Simulation summary

1. Rh-terminated CsCl-type RhAl(100) with a flat, clean surface, primitive surface cell: r2SCAN + Boltzmann transport (remark: this method missed its lab check on pure metals) fraction of drift momentum lost in surface scattering, 1 - p (0 if specular) 0.021, surface-scattering contribution to the resistivity–thickness product per surface, thick-film limit 0.88 μΩ cm nm, diffuse scattering fraction 1 - p before relaxation (0 for specular scattering) 0.022, thickness-normalised excess resistivity Δρ·d for one surface of a thick film, 100% diffuse scattering 41.83 μΩ cm nm
2. fcc-Rh(111) + 1 Al adatom/cell, cell cross-section parallel to the surface: 100 Å²: PBEsol + Boltzmann transport (remark: the same calculation in r2SCAN missed its lab check) fraction of drift momentum lost in surface scattering, 1 - p (0 if specular) 0.720, surface-scattering contribution to the resistivity–thickness product per surface, thick-film limit 3.76 μΩ cm nm, σd (diffuse scattering, per defect) 9.7 Å², defect-induced increase in the resistivity-thickness product, scaled to a defect density of 1 nm⁻² 0.51 μΩ cm nm
3. flat, uncovered (001) face of IrSi in the MnP structure, ending in a layer of Si atoms, (Si) subsurface layer 0.79 Å below the top layer as cut, p(1×1) cell: PBEsol + Boltzmann transport (remark: the same calculation in r2SCAN missed its lab check on pure metals) fraction of drift momentum lost in surface scattering, 1 - p (0 if specular) 0.551, Δρ·d per surface, thick-film limit, averaged over current directions 43.17 μΩ cm nm, (ρ − ρ_bulk)·d per surface of a thick film, current parallel to [010] 0.44 μΩ cm nm, (ρ − ρ_bulk)·d per surface of a thick film, current parallel to [100] 86.20 μΩ cm nm, diffuse scattering fraction 1 - p before relaxation (0 for specular scattering) 0.579, thickness-normalised excess resistivity Δρ·d for one surface of a thick film, 100% diffuse scattering 78.31 μΩ cm nm
4. bcc Mo(211) roughened by 0.75 monolayer of its own atoms on random lattice sites, mean of 2 samples, 146 Å² surface cell: r2SCAN + Boltzmann transport (remark: this method missed its lab check) fraction of drift momentum lost in surface scattering, 1 - p (0 if specular) 0.745, Δρ·d per surface, thick-film limit, averaged over current directions 8.54 μΩ cm nm, (ρ − ρ_bulk)·d per surface of a thick film, current parallel to [1-1-1] 7.55 μΩ cm nm, (ρ − ρ_bulk)·d per surface of a thick film, current parallel to [01-1] 9.53 μΩ cm nm